DFT results

Formula, Symmetry, Method, Cell volume per atom [Å^3/atom]
Ca2CdIn(OH)S4, P-3m1, HSEsol, 19.1